a single V adatom on monolayer h-BN | r²SCAN+rVV10 | distance to the nearest N atom (at its lowest site): 2.25 Å | height above the clean surface's outermost atom (at its lowest site): 2.32 Å | Bader charge (at its lowest site): 0.23 e | magnitude of its Hirshfeld spin moment (at its lowest site): 4.43 μB